rock salt GaN with Zn on 4.17% of the cation sites and Si on 4.17% of the cation sites, stress-free, one quasi-random Ga44Zn2Si2N48 cell | r2SCAN+rVV10 (remark: this method missed its lab check) | relative energy with respect to the wurtzite phase: 881.9 meV per formula unit
the reaction Ru(cymene)(chd)* → Ru(cyclo[CH2CHCHCHCHCH])(cymene)* + H* on Ru(0001) precovered with 5.7 NH per nm², 1.59 nm² cell, chd: 1,3-cyclohexadiene, cymene: p-cymene | optB88-vdW//rev-vdW-DF2 (remark: the same calculation in rev-vdW-DF2 missed its lab check on clean surfaces' barriers; it binds differently on the clean surface) | TS energy shift, covered minus clean surface, gas-referenced: 0.66 eV
isolated neutral Pt–Bi diatomic system, spin treatment: unrestricted, state: lowest found | scalar-relativistic r2SCAN | net unpaired electron count at an internuclear distance of 1 Å: 1 | net unpaired electron count at an internuclear distance of 1.1 Å: 1 | net unpaired electron count at an internuclear distance of 1.2 Å: 1 | net unpaired electron count at an internuclear distance of 1.3 Å: 3 | net unpaired electron count at an internuclear distance of 1.4 Å: 3 | net unpaired electron count at an internuclear distance of 1.5 Å: 1
Co on the Si site at the (110) twin boundary in MnP-type NiSi, solute coverage of 1.47 nm⁻² | PBEsol + Landauer transport (remark: the same calculation in r2SCAN missed its lab check on pure metals' clean boundaries; the functionals differ widely on the added resistance; what a magnetic solute adds depends strongly on the functional; may not be converged) | solute-induced increase in specific grain boundary resistance: 0.26 fΩ m² | RA product: 1.41 fΩ m² | average electron reflection coefficient: 46.6 % | areal Landauer conductance: 0.3297 ×10¹⁵ S/m²
amorphous HfO2 with 6.7 OH per nm², trimethylindium adsorbed, 1.19 nm² cell | r2SCAN+rVV10 (remark: one patch of a glass that a learned potential made) | shortest In–O distance between the molecule and the surface (In in the molecule, O in the surface): 2.34 Å | net QTAIM (Bader) charge of the adsorbed species: -0.05 e
the reaction Al(CH3)Cl* → Al(CH3)* + Cl* on Al-terminated Al3Ti(110) | RPBE//rev-vdW-DF2 | reaction barrier measured from the adsorbed reactant: 0.21 eV
elementary step CCHCHCCHC* + * → CHCCHCHC* + C* on Rh(111) | rev-vdW-DF2 (remark: this method missed its lab check) | reaction barrier measured from the adsorbed reactant: 1.34 eV
niobium carbide (NbC) (Fm-3m) | r2SCAN+rVV10 on rescaled r2SCAN geometries | E_form: -0.7 eV atom⁻¹ [experiment: formation enthalpy -33.6 kcal/mol (cubic)]
the gas-phase dissociation Mo(CO)(CNMe) → Mo(CO) + CNMe, CNMe: methyl isocyanide | r2SCAN-D4//ωB97X-D3(BJ) (remark: not checked against measurements; a ground state's spin is unsure) | dissociation energy at 0 K: 1.97 eV
amorphous Ga-Zn oxide (Ga:Zn = 1:2), O atom (bonded to 4 Zn; 3.61 Å from the defect) at interstitial H (charge -1; as a hydroxyl; nearest metals Ga at 2.3 Å, Ga at 2.5 Å, Ga at 2.6 Å, Zn at 3.1 Å and Zn at 3.1 Å) | r2SCAN (remark: not checked against measurements; a learned potential made the glass; metals trap two of the electrons, and in HSE06 such forms are almost never as stable as charge +1; without the cell's charged background, about 0.2 eV higher per unit of positive charge; with the core hole its sign may differ) | initial-state O 1s binding energy relative to the average for oxygen in the defect-free film: -0.42 eV | change in the atom's initial-state O 1s binding energy on introducing the defect: -0.07 eV
B2 SrCd, geometry optimized at the r²SCAN level | PBEsol + Boltzmann transport with a constant mean free path (remark: not checked against measurements) | transverse Lorentz-force magnetoresistance Δρ/ρ (mean over three axes, B × MFP = 100 T nm): 1.5 % | transverse Lorentz-force magnetoresistance Δρ/ρ (mean over three axes, B × MFP = 1000 T nm): 34 % | orbital magnetoresistance with field parallel to current (average of three axes, B times mean free path = 100 T nm): 0.54 % | orbital magnetoresistance with field parallel to current (average of three axes, B times mean free path = 1000 T nm): 10 %
amorphous SiO2 surface with an OH density of 4.1 nm⁻², reaction Si(nBu)(OH)3 → C4H11O3Si* + H* (by O-H scission, opening one of the surface's Si-O bonds; Si(nBu)(OH)3 = butyltrihydroxysilane), at a gas pressure of 10 Pa, in a 1.45 nm² simulation cell | transition-state theory on ωB97M-V//r2SCAN+rVV10 (remark: r2SCAN+rVV10 missed its lab check on sticking probabilities; one patch of a glass that a learned potential made; the product can fall back, so it assumes a further step that takes 1 s; the slab has a lower form) | log10 of the net rate per site in s⁻¹ at 150 °C, for this reaction in the absence of competing ones: 1.9 | log10 of the net rate per site in s⁻¹ at 250 °C, for this reaction in the absence of competing ones: 0.2 | log10 of the net rate per site in s⁻¹ at 350 °C, for this reaction in the absence of competing ones: -2.4 | log10 of the net rate per site in s⁻¹ at 450 °C, for this reaction in the absence of competing ones: -4.2
O-covered Ir(111) (0.25 ML, fcc sites, 2×2), surface Ir atom (bonded to 9 Ir, and to Br of the adsorbate; 1.2 Å below the adsorbate-free surface's top heavy atom) beside intact adsorbed HBr, surface coverage 0.98 nm⁻² | r2SCAN+rVV10 (remark: at best metastable, as a reacted form is lower) | min. Ir-Ir bond distance: 2.72 Å | largest bond length d(Ir–Ir): 2.73 Å | Ir–Br bond length to the adsorbate: 2.62 Å
gaseous YCp3(NH3) | PBE0-D3(BJ) | dipole moment: 3.90 D | ε_HOMO: -5.35 eV | theoretical E_LUMO − E_HOMO: 4.56 eV | vibrational zero-point energy: 761.6 kJ/mol | S°_298: 540 J/(mol K) | strongest IR band position (harmonic): 789 cm⁻¹
amorphous InGaZnO4, Zn atom (bonded to 4 O; 2.62 Å from the defect) at interstitial H (charge -1; as a hydroxyl; nearest metals Ga at 2.4 Å, Zn at 2.6 Å, In at 2.8 Å, Ga at 3.1 Å and Zn at 3.3 Å) | r2SCAN (remark: such values missed their lab check; a learned potential made the glass; metals trap two of the electrons, and in HSE06 such forms are almost never as stable as charge +1; includes a lasting rearrangement of the glass) | ⁶⁷Zn quadrupole coupling C_Q (eQV_zz/h): 11.0 MHz | EFG asymmetry parameter η: 0.10
ZrO2, polar orthorhombic phase (Pca21), ε_biax = -3%, (001) film, monodomain, axes: 1 long, 3 along P (P = 0 in fluorite) | LDA (remark: not checked against measurements) | C11: 486 GPa | C22: 393 GPa | C33: 426 GPa | C23: 165 GPa | C13: 163 GPa | C12: 236 GPa
bare CoSi2(111), ending in a Si-Co-Si trilayer, Si atom (bonded to 2 H, and to Co and Si of the surface) of intact adsorbed SiH2, coverage 0.91 per nm² | r2SCAN ΔSCF on r2SCAN+rVV10 geometries (remark: its lab check passed, but had no case like this) | binding energy of the Si 2p3/2 photoemission line (zero at the Fermi level, calibrated using one measured line): 99.24 eV | Si 2p3/2 binding energy shift relative to the substrate peak: -0.15 eV | initial-state component of the Si 2p3/2 binding energy shift with respect to the substrate line: -0.28 eV | final-state contribution to the Si 2p3/2 core-level shift relative to the substrate peak: 0.13 eV
amorphous InGaZnO_x (In/Ga/Zn molar ratio 2/1/1), Zn atom (bonded to 4 O at 1.88 to 2.24 Å), non-defective cell, melt-quench realization 6 | r2SCAN with semicore states (remark: such values missed their lab check; a learned potential made the glass) | ⁶⁷Zn quadrupole coupling C_Q (eQV_zz/h): 36.6 MHz
gas-phase dissociation In(OEt)3 → In(OEt)2 + OEt | r2SCAN-D4//ωB97X-D3(BJ) (remark: not checked against measurements; a structure keeps a stray imaginary mode) | dissociation energy at 0 K: 2.62 eV
the gas-phase dissociation ScFCl2 → ScFCl + Cl | CCSD(T)//ωB97X-D3(BJ) (remark: not checked against measurements) | dissociation energy at 0 K: 5.33 eV
isolated neutral Mg–Kr diatomic system, lowest-energy state found, classical scattering from the repulsive branch, as a function of c.m. collision energy | scalar-relativistic PBE0 (remark: not checked against measurements) | MTCS at 100 eV: 3.60 Å² | MTCS at 300 eV: 1.95 Å² | MTCS at 1000 eV: 0.956 Å² | MTCS at 3000 eV: 0.432 Å²
gas-phase dissociative electron attachment e⁻ + SbH2(OiPr) → SbH(OiPr) + H⁻ | B2GP-PLYP-D3(BJ)//ωB97X-D3(BJ) (remark: not checked against measurements) | thermodynamic threshold energy at 0 K: 2.12 eV
gaseous GaClBr2, name: dibromochlorogallium | ωB97X-D3(BJ) | Hirshfeld charge on Ga: 0.46 e | Hirshfeld charge on Cl: -0.18 e | Hirshfeld charge on each Br atom: -0.14 e
the gas-phase protolysis SiHCl3 + N2H4 → SiCl3NHNH2 + H2 | ωB97X-D3(BJ) | entropy change of the reaction at 298 K and 1 bar: -34.7 J/(mol K) | ΔZPVE from reactants to products: -21.3 kJ/mol
beta-silicon nitride, Y_Si, net magnetization 2 μB (q = +1), 1 μB (q = 0) | HISS (remark: it has rearranged away from the named sites; such values missed their lab check) | ΔE_rel at q = +1, initial geometry q = 0: 0.89 eV | Huang-Rhys parameter for charge state +1, from the relaxed geometry of charge state 0: 15 | effective phonon frequency ħΩ for charge state +1 in the +1/0 configuration coordinate diagram: 52 meV | ΔE_rel at q = 0, initial geometry q = +1: 1.09 eV | Huang-Rhys parameter for charge state 0, from the relaxed geometry of charge state +1: 16 | effective phonon frequency ħΩ for charge state 0 in the +1/0 configuration coordinate diagram: 60 meV
bimolecular gas-phase exchange MoO2F2 + SiH2Cl2 → MoO2ClF + SiH2ClF | ωB97M-V//ωB97X-D3(BJ) | Eckart transmission coefficient for the highest-energy transition state at 100 °C: 1 | Eckart transmission coefficient for the highest-energy transition state at 200 °C: 1 | Eckart transmission coefficient for the highest-energy transition state at 300 °C: 1 | Eckart transmission coefficient for the highest-energy transition state at 400 °C: 1
gas-phase reaction SnH2(OH2) → SnH2 + H2O | a collision-limit estimate on ωB97M(2)//PBE0-D3(BJ) (remark: not checked against measurements) | log10 of the upper-bound first-order rate constant (s⁻¹) in the high-pressure limit at 200 °C: 10.6 | log10 of the upper-bound first-order rate constant (s⁻¹) in the high-pressure limit at 300 °C: 11.5 | log10 of the upper-bound first-order rate constant (s⁻¹) in the high-pressure limit at 400 °C: 12.1
amorphous In-Zn-O with In:Zn = 1:1, In atom (bonded to 6 O; to 5 O without the defect; 2.74 Å from the defect) at interstitial H (charge -1; as a hydroxyl; nearest metals In at 2.7 Å, In at 2.7 Å, In at 2.9 Å, In at 3.1 Å and Zn at 3.1 Å) | r2SCAN (remark: not checked against measurements; a learned potential made the glass; it may ionize in a larger cell; metals trap two of the electrons, and in HSE06 such forms are almost never as stable as charge +1; includes a lasting rearrangement of the glass; without the cell's charged background, about 0.2 eV higher per unit of positive charge; with the core hole its sign may differ) | initial-state In 1s binding energy relative to the average for indium in the defect-free film: 0.21 eV | change in the atom's initial-state In 1s binding energy on introducing the defect: -0.26 eV
an isolated pair of neutral V and Ge atoms, lowest electronic state found, relative to the separate atoms | scalar-relativistic Hartree-Fock (remark: not checked against measurements) | interatomic potential energy U(r) at r = 2 Å: 1.566 eV | interatomic potential energy U(r) at r = 2.2 Å: -0.071 eV
purple plague (AuAl2) (Fm-3m), 0.2 at% Au above stoichiometry | PBEsol + transition-state theory with r2SCAN vibrations (remark: the same calculation in r2SCAN missed its lab check on diffusion in compounds; a lower path may exist) | E_a of the net-transport (non-tracer) diffusivity of Au at 300 °C: 1.72 eV | lg D of Au at 100 °C, mass-transport diffusivity rather than tracer diffusivity, D in cm² s⁻¹: -26.7 | lg D of Au at 300 °C, mass-transport diffusivity rather than tracer diffusivity, D in cm² s⁻¹: -18.5 | lg D of Au at 400 °C, mass-transport diffusivity rather than tracer diffusivity, D in cm² s⁻¹: -16.3
adsorbate-free Si(001)-(2×1), reaction SiH3CH3(g) → SiH2CH3* + H* (dissociative adsorption) at neighbouring atoms of two dimers in one row (bare Ge and bare Ge), surface cell area 2.36 nm² | HSE06-D3(BJ)//r2SCAN+rVV10 (remark: not checked against measurements) | reactant adsorption energy (negative if bound): -0.61 eV
gallium arsenide (GaAs), Bi_Ga, uncharged defects, concentration 1×10^20 cm^-3 | r2SCAN + T-matrix and Boltzmann transport (remark: this method missed its lab check) | average phonon-defect relaxation rate 1/τ at 0.5 THz, force-constant change only: 0.21 ns⁻¹ | average phonon-defect relaxation rate 1/τ at 1 THz, force-constant change only: 5.6 ns⁻¹ | average phonon-defect relaxation rate 1/τ at 1.5 THz, force-constant change only: 170 ns⁻¹ | average phonon-defect relaxation rate 1/τ at 2 THz, force-constant change only: 92 ns⁻¹ | average phonon-defect relaxation rate 1/τ at 3 THz, force-constant change only: 43 ns⁻¹ | average phonon-defect relaxation rate 1/τ at 4 THz, force-constant change only: 4.6 ns⁻¹